Computed values

1. the gas-phase ion-pair formation e⁻ + YCl3(C2H4) → YCl3⁻ + C2H4⁺ + e⁻: B2GP-PLYP-D3(BJ)//ωB97X-D3(BJ) (remark: not checked against measurements) thermochemical threshold energy at 0 K 9.62 eV
2. Ru (P63/mmc), S on Ru's site at the coherent twin boundary on (10-12): RPBE on r²SCAN geometries (remark: not checked against measurements; the reference site may not be converged; a lower structure may be missing) segregation energy (on the tighter site in the fault plane, negative if bound) -1.332 eV
3. amorphous InGaO_x (In/Ga = 1/1), O atom (bonded to 1 In and 2 Ga at 1.85 to 2.10 Å), quenched sample no. 3, free of defects: r²SCAN with semicore states (remark: such values missed their lab check; a learned potential made the glass) quadrupole coupling C_Q of ¹⁷O 5.64 MHz
4. interfacial Zn in the Ru(0001)/Ti-TiN(111) coincidence interface (Ti-terminated TiN), solute coverage 1 atom per 1.01 nm², 16:13 coincidence cell, 13.9° rotation, TiN strained 0.3% and 0.3%: DFT (r2SCAN) (remark: this method missed its lab check; an idealized interface, with no sites tried inside the TiN; the conductor would break within itself first) Rice-Wang change in the work of separation per solute atom (negative if embrittling) (solute on the Ru fracture surface) -0.73 eV, change in the work of separation per area (solute on the Ru fracture surface) -0.12 J/m²
5. α-quartz SiO2 (P3221), Ga on Si's site, with the pure elements as reservoirs: hybrid DFT (HSE06) (remark: a lower state may be missing; not checked against measurements) formation energy with Fermi level in mid gap 3.97 eV, most stable charge with Fermi level in mid gap -1 e, formation energy with Fermi level at valence band top (charge +1) 6.30 eV, formation energy with Fermi level at valence band top (charge 0) 6.48 eV, formation energy with Fermi level at valence band top (charge -1) 7.88 eV
6. CHCHCH adsorbed on Si-terminated NiSi2(111): rev-vdW-DF2 shortest bond from adsorbate C to surface Si 1.86 Å, shortest bond from adsorbate C to surface Ni 2.10 Å, longest C-H bond length within the adsorbate 1.10 Å, longest C-C bond length within the adsorbate 1.47 Å
7. InGaZnO4 in the amorphous state, one He atom, at the diffusion bottleneck of one supercell, ring containing 1 Ga, 2 In, 1 Zn and 4 O, centred 1.52 Å from the nearest atom of the undistorted network, closest approach He···O 2.07 Å: rev-vdW-DF2 on r²SCAN+rVV10 geometries (remark: not checked against measurements; a learned potential made the glass) barrier to permeation (highest point of the easiest path through the glass, relative to the free gas) 1.72 eV, barrier to diffusion (highest point of the easiest path through the glass, relative to the lowest site) 1.30 eV
8. β-Ga2O3 (C2/m), interstitial O, charge +1, spin 1/2, about C1 symmetry, nucleus: O with 1 O at 1.31 Å and 1 Ga at 2.00 Å, part of the defect and with the most spin: hybrid DFT (HSE06) isotropic ¹⁷O hyperfine coupling a -47.1 MHz, axial ¹⁷O hyperfine coupling b (A∥ = a + 2b) -92.1 MHz, quadrupole coupling eQVzz/h of ¹⁷O 14.7 MHz, field-gradient asymmetry η 0.89, net spin on the atom (in its Voronoi cell) 0.510 electrons, net s spin on the atom (in its PAW sphere) 0.009 electrons
9. amorphous Si3N4 with 4.3 NH2 and 4.3 NH per 100 Å² of surface, reaction Hf(NMe2)4 → HfC8H24N4* (in which the surface's N-Si bond parts; Hf(NMe2)4 = tetrakis(dimethylamido)hafnium), supercell area of 1.16 nm²: r²SCAN+rVV10 (remark: one patch of a glass that a learned potential made; the slab has a lower form) Bader charge of the reacting Si atom at the transition state 3.07 e
10. p(2×1)-O/Mo(110) (0.5 ML, threefold hollow), C atom (in C3H3N2; bonded to H, C and N; one of 2 alike) of reacted imidazole (split into C3H3N2 (on Mo) and H (on Mo)), surface concentration Γ = 0.89 nm⁻²: RPBE ΔSCF on r²SCAN+rVV10 geometries (remark: its lab check passed, but had no case like this; other products may be lower) core-level C 1s binding energy (from the Fermi level, calibrated to one measured line) 285.13 eV
11. Mg_In point defect close to the interface of amorphous Al2O3 on amorphous In3GaZn2O8, at a depth of 2.4 Å in amorphous In3GaZn2O8 from interface 1: hybrid DFT (HSE06) (remark: one site in one model; a metastable level; the glass itself may hold the carrier; this method missed its lab check) transition level above valence band of amorphous In3GaZn2O8 (0/-1) 0.94 eV
12. monoclinic hafnium(IV) oxide, complex formed by a H interstitial and a N interstitial (H_i–N_i), energetically preferred configuration in each charge state: hybrid DFT (HSE06) (remark: not checked against measurements) change in formation energy at a hydrostatic volume change of -1.5% (charge 0) 52 meV, change in formation energy at a hydrostatic volume change of +1.5% (charge 0) -59 meV, change in formation energy at -2% biaxial strain in the (001) plane (charge 0) 212 meV, change in formation energy at +2% biaxial strain in the (001) plane (charge 0) -158 meV, change in formation energy at -1% strain under uniaxial stress along [100] (charge 0) -26 meV, change in formation energy at +1% strain under uniaxial stress along [100] (charge 0) 28 meV
13. step AlF(ad) + H(ad) → HF(ad) + Al(ad) on the Ir (111) facet: rev-vdW-DF2 (remark: this method missed its lab check; a lower minimum lies just before the saddle; no saddle was found on the path; the top lies below the separated reactants or products) energy of the proposed path's top above the separately adsorbed reactants 2.35 eV
14. Al5W (P6322), interstitial O: RPBE + defect scattering theory (remark: not checked against measurements; only the initial slope, as a whole at.% may add far less) residual resistivity in the dilute limit (averaged over directions) 8.98 μΩ cm per at.%
15. gaseous SnFI3⁺, doublet, cation of: fluorotriiodotin: ωB97X-D3(BJ) largest I-Sn-I angle 122 degrees
16. aqueous-phase H3O⁺-promoted hydrolysis of the Si–O linkage in SiF3-OH, explicit solvation by 3 further H2O, 1 mol dm⁻³ etchant, by an associative mechanism: LC-ωPBE-D3(BJ)/SMD//B3LYP-D4 (remark: this method missed its lab check; probably too high, as the hydronium must stay beside the bond) Gibbs energy of the product complex relative to the separated reactants (25 °C) 33.4 kJ/mol
17. Si0.5Ge0.5(100)-(2×1) slab with one H adsorbed on each atom of the surface dimers, reaction Ge-H* + Ru(tmm)(CO)3 → Ge-Ru(CO)3(tmm·H)* (Ru(tmm)(CO)3 = tricarbonyl(trimethylenemethane)ruthenium), supercell area of 1.22 nm²: r²SCAN+rVV10 (remark: not checked against measurements; one random arrangement of the alloy) reaction energy (from the separated reactants to the adsorbed products) -1.11 eV
18. a Si dangling bond (backed by three Si) near the interface of Al2O3 on Si(001), 0.6 Å into the Si from interface 2, the lower (001) face of Si against Al2O3: TASK (remark: one site in one model; shallow levels aren't counted) stable charge with the Fermi level at the VBM of Si 0.00 e, stable charge with the Fermi level at the CBM of Si -1 e
19. an O vacancy in amorphous Ga-Zn oxide (Ga:Zn = 5:1), 174-atom sample no. 6: DD-PBE0 (remark: a learned potential made the glass; not checked against measurements) transition level below conduction band (+2/0, between each charge's most stable site) 0.91 eV
20. absorbed moisture (a single H2O, molecular or as two -OH groups) in amorphous indium-gallium-zinc oxide with a metal atom ratio of 2:1:3, at a site beside a void where it rests at charge 0 as two hydroxyls, with O bonded to Zn at 1.92 Å, Zn at 2.01 Å, In at 2.25 Å, and O bonded to Zn at 1.92 Å, Zn at 2.06 Å, Zn at 2.20 Å: HISS (remark: a learned potential made the glass; not checked against measurements, and a related check on crystals missed; one site in one model) energy as two hydroxyls less that as the whole molecule -0.41 eV
21. amorphous In-Zn oxide (In:Zn = 1:3), O atom (bonded to 4 Zn; 3.63 Å from the defect) at an O vacancy (charge +2; the missing O was bonded to 1 In and 3 Zn; nearest metals Zn at 1.9 Å, In at 2.6 Å, Zn at 2.7 Å, Zn at 2.7 Å and Zn at 3.1 Å): DFT (r2SCAN) (remark: not checked against measurements; a learned potential made the glass; without the cell's charged background, about 0.2 eV higher per unit of positive charge; with the core hole its sign may differ) initial-state O 1s binding-energy shift (relative to its element's mean in the defect-free film) -0.41 eV, initial-state O 1s binding-energy shift (relative to the same atom without the defect) 0.13 eV
22. adsorbed CH2C(O)CHNCH2O on Cu(111): rev-vdW-DF2 shortest bond from adsorbate O to surface Cu 2.01 Å, shortest bond from adsorbate N to surface Cu 2.02 Å, longest C-C bond length within the adsorbate 1.46 Å, longest C-O bond length within the adsorbate 1.38 Å, longest C-N bond length within the adsorbate 1.49 Å
23. polar orthorhombic (Pca21) Hf0.5Zr0.5O2, (101) film, 0% biaxial strain, Hf16Zr16O64 SQS cell, single domain, axis 1 = long axis, axis 3 ∥ P (fluorite reference): r²SCAN+rVV10 (remark: not checked against measurements) elastic constant C11 397 GPa, elastic constant C22 405 GPa, elastic constant C33 391 GPa, elastic constant C23 131 GPa, elastic constant C13 116 GPa, elastic constant C12 154 GPa
24. unsupported (100) nanosheet comprising 6 cationic layers of orthorhombic Pca21-ZrO2, polar axis along c, 2 HF adsorbed on each surface per 26 Å² cell: one-shot HSE06 on r²SCAN+rVV10 orbitals and geometries (remark: not checked against measurements; sensitive to the arrangement of H; the k-mesh can miss a band edge) electron affinity (from the bulk band edge, mean of both faces) 2.75 eV
25. gas-phase dissociation ZnMe(NEtMe)⁻ → Zn(NEtMe) + CH3⁻: ωB97M-V//ωB97X-D3(BJ) (remark: not checked against measurements; the ion is at best metastable) dissociation energy at 0 K 2.86 eV
26. reaction Al(dmap)Cl2* → Al(dmap)Cl* + Cl* on Al-terminated θ-CuAl2(001), dmap: 1-dimethylamino-2-propoxide: harmonic transition-state theory on rev-vdW-DF2 (remark: this method missed its lab check on barriers) log10 of the forward rate constant in s⁻¹ (200 °C) 8.9, log10 of the forward rate constant in s⁻¹ (300 °C) 9.6, log10 of the forward rate constant in s⁻¹ (400 °C) 10.0, log10 of the backward rate constant in s⁻¹ (300 °C, per site at unit coverages) 9.7, log10 of the reaction probability per collision from the gas (300 °C) 0.0
27. a-Al2O3/a-InGaZn4O7 stack, mean line of the regular Ga atoms inside the amorphous InGaZn4O7 in a stack: r²SCAN ΔSCF on HSE06 geometries (remark: one small model of the interface) difference of the Ga 2p binding energy from that of gaseous GaCl3 (the solid's counted from the valence band maximum of amorphous InGaZn4O7, and the gas's from the vacuum level) -10.28 eV
28. amorphous In-Zn oxide (In:Zn = 1:1), O atom (neighbours Zn at 1.92 Å (which has 4 O), Zn at 2.02 Å (4 O), In at 2.13 Å (6 O), Zn at 2.45 Å (5 O); 2.28 Å from the defect) at an O vacancy (charge 0; the missing O was bonded to 1 In and 3 Zn; nearest metals In at 1.5 Å, Zn at 1.7 Å, Zn at 2.4 Å, Zn at 2.4 Å and In at 3.4 Å): LAK ΔSCF on r²SCAN geometries (remark: not checked against measurements; a learned potential made the glass) core-level O 1s binding-energy shift (relative to its element's mean in the defect-free film) -0.50 eV
29. surface reaction Ta(NH3)Br4(ads) → Ta(HBr)(NH2)Br3(ads) on N-terminated ε-TaN(10-11): r²SCAN+rVV10//rev-vdW-DF2 (remark: this method puts whole depositions too far uphill) reaction energy (each species adsorbed separately) 1.45 eV
30. cassiterite (tin(IV) oxide), In incorporated on the Sn sublattice (InSn), energetically preferred configuration in each charge state: HSEsol (remark: not checked against measurements) relaxation volume (charge +1, Fermi level at the valence band top) 6.2 Å³, relaxation volume (charge +1, Fermi level at the conduction band bottom) 14.8 Å³
31. 3C-SiC (F-43m) with Al on 3.12% of the C sites (1.5×10²¹ cm⁻³), periodic array of neutral dopants, at the undoped r2SCAN lattice, no spin-orbit coupling: DFT (r2SCAN) (remark: not checked against measurements; one dopant per cell can't show mixed charge states) number of free carriers per dopant in the host's bands 0.00
32. neutral Sr atom interacting with a neutral Xe atom in vacuum, lowest electronic state found, unrestricted calculation: scalar-relativistic Hartree-Fock (remark: unlike r2SCAN's) net number of unpaired spins (0.6 Å apart) 2, net number of unpaired spins (1.1 Å apart) 2, net number of unpaired spins (1.2 Å apart) 4, net number of unpaired spins (1.3 Å apart) 4